## GaIn6PAs6 (Imm2, #44), magnesium-on-indium substitution (Mg_{In}) (site 4 of 6), 1 of 12 replaced
PBEsol results
substitutional energy: 0.15 eV

## A15 PtNb3, gallium-on-niobium substitution (Ga_{Nb}), 1 of 24 replaced
PET-MAD-S 1.6 (machine-learned potential) results
substitutional energy: -0.12 eV